* HfW2Mo3N6 [P-3m1], at 8 GPa: DFT (PBEsol) mean density of states in a window of roughly ±0.4 eV centred on EF 0.382 states/eV per atom